DFT results

Compound, Space group, Case, Theory, Remark, Result
Mn_2 on bare CoSi₂(111) terminated by a Si-Co-Si trilayer, -, "lowest form found, unreacted with the surface", r2SCAN+rVV10, this method missed its lab check, "Eb = [n E_adatom/slab − E_cluster/slab − (n − 1) E_slab]/n -0.74 eV; adatom detachment energy (one atom, final state an isolated adatom) -1.47 eV; Eb/n relative to isolated gas-phase atoms (positive = bound) 3.82 eV"
reaction Ru(dmbd)(CO)₃* → Ru(CO)₃* + dmbd* on Ru(10-15) precovered with 5.9 NH per nm², -, "1.69 nm² cell, dmbd: 2,3-dimethylbutadiene", rev-vdW-DF2, "this method missed its lab check on clean surfaces' barriers; the layer rearranges into a higher form than its reference, and a lower one may exist; the search may have missed a lower arrangement of the layer; the clean surface was searched harder than the layer", "transition-state energy relative to that on the clean surface, both referenced to the gas phase 2.03 eV"
uncovered (110) surface of SnO₂ with the rutile structure, -, "ordered monolayer of the sulfonic acid C4H10O3S (R-SO3H → RSO3* + H*, R = butyl, H* on a surface anion), 4.66 molecules per nm², 2 per cell", BEEF-vdW on rev-vdW-DF2 geometries, not checked against measurements; sensitive to the slab's thickness; not every molecule is bonded to the surface, reaction energy per molecule relative to the uncoated surface and gas-phase molecules (negative = favorable) -1.88 eV
monoclinic HfO₂, P2₁/c, "pair made of a Lu-on-Hf substitution and an O vacancy (Lu(Hf)–V(O)), charge -1, on the O site with 4 Hf at 2.14 to 2.25 Å, atom: Hf with 6 O at 2.05 to 2.23 Å, 2.2 Å from the defect", r2SCAN ΔSCF, "such values missed their lab check, which had only other elements; the frozen core may make Hf's shifts 10 to 20% too large", Hf 4f core-level binding energy shift from the defect-free crystal -0.95 eV; initial-state contribution to the Hf 4f core-level shift relative to the perfect crystal -0.51 eV; final-state term of the Hf 4f CLS (referenced to the defect-free bulk) -0.44 eV
amorphous In-Ga-Zn oxide (In:Ga:Zn = 4:1:1), -, "Ga atom (with a share of the trapped electrons; neighbours O at 1.88, 1.88 and 1.90 Å; nearest metal In at 2.68 Å; 1.61 Å from the defect) at an O vacancy holding one H (charge -1; as H on metal; the missing O was bonded to 1 In and 2 Ga; nearest metals Ga at 1.6 Å, In at 1.7 Å, Ga at 2.1 Å, In at 3.5 Å and In at 3.6 Å)", HSE06 ΔSCF on r2SCAN geometries, "not checked against measurements; a learned potential made the glass; it may ionize in a larger cell; metals trap two of the electrons, and in HSE06 such forms are almost never as stable as charge +1; without the cell's charged background, about 0.2 eV higher per unit of positive charge", Ga 2p core-level shift (CLS) from the mean Ga binding energy in the pristine film -0.58 eV
the second intermediate in the aqueous cleavage of the Si-O bond of Si(C6H5)(OH)2-OSiH3 (a cluster model of a low-k film or a silane's monolayer) by water (helped by H3PO4), -, "3 further explicit waters, etchant at 1 mol/L, associative path; at this point: adduct", B3LYP-D4/C-PCM, -, Si–O distance to the leaving group 1.839 Å
cubic Ta, Im-3m, "randomly distributed Ga_Ta substitutional defects, 12.0 per 100 lattice sites", DFT-PBEsol, -, typical Ga–Ga nearest-neighbor distance 3.22 Å; typical interatomic distance from gallium to the closest tantalum atom 2.77 Å; typical Ta–Ta nearest-neighbor distance 2.78 Å
Si₂N₂O, -, "struck O lattice atom, sinoite structure, axes c < b < a, bonded to 2 Si, 200-atom cell at 0 K, kicked about 3° off [100], 18° from pointing at a bonded neighbour, on a line that passes 0.5 Å from the Si atom 1.6 Å ahead", r2SCAN molecular dynamics, -, highest kinetic energy reached by any atom except the primary knock-on atom after a recoil of 32.6 eV 17.2 eV; highest kinetic energy reached by any atom except the primary knock-on atom after a recoil of 35.7 eV 18.9 eV
N_i near the SiO₂/Si(001) interface in model 2, -, "1.3 Å into the Si from interface 1, bonded to 3 Si at charge +1, bonded to 3 Si at charge -1", DFT (r2SCAN), one site in one model; a metastable level in HSE06; includes a wider rearrangement of the stack; the defect moves or rebonds away from this site; the same calculation in HSE06 missed its lab check, (+1/0) charge transition level above the Si VBM 0.55 eV; (0/-1) charge transition level above the Si VBM 0.56 eV
the transition state for diffusion of O into the Si-terminated ZrSi2(021) surface, -, "axes c < a < b, the most weakly bound atom of an adsorbed layer of 9.8 O atoms/nm² (6 per cell), with the others left on the surface, between its most stable site up to 2.58 Å deep and that 2.58 to 5.16 Å deep", rev-vdW-DF2, -, vertical offset of O above the highest atoms of the clean substrate -3.31 Å; distance from the oxygen atom to its nearest silicon neighbor 1.67 Å; distance from the oxygen atom to its nearest zirconium neighbor 2.20 Å; distance d_O–O to the nearest neighbouring O of the overlayer 3.83 Å; QTAIM charge of O -1.51 e
amorphous In-Ga-Zn oxide (In:Ga:Zn = 1:3:6), -, "Zn atom (with a share of the trapped electrons; neighbours O at 1.98, 2.04 and 2.18 Å; nearest metal Ga at 2.61 Å; 1.67 Å from the defect) at an O vacancy (charge 0; the missing O was bonded to 1 Ga and 3 Zn; nearest metals Ga at 1.6 Å, Zn at 1.7 Å, Zn at 1.8 Å, Zn at 2.7 Å and Zn at 3.0 Å)", HSE06 ΔSCF on r2SCAN geometries, not checked against measurements; a learned potential made the glass, Zn 2p core-level shift (CLS) from the mean Zn binding energy in the pristine film 0.26 eV
amorphous SiO₂ with a surface OH density of 4.1 nm⁻², -, "band of the umbrella of CH3 bonded to N (2 modes per cell) at the reacting site before the step O-H* + (O)2Hf(C5H5)(NMe2)* → (O)3Hf(C5H5)* + HNMe2 (earlier: HfCp(NMe2)3 binds at O-H and loses NMe2 as HNMe2, then the grafted group loses NMe2 as HNMe2 to another O-H), 1.5 nm² cell", DFT-PBEsol, "such values missed their lab check in r2SCAN+rVV10; one small patch, and a learned potential made the glass", intensity-weighted mean harmonic frequency 1382 1/cm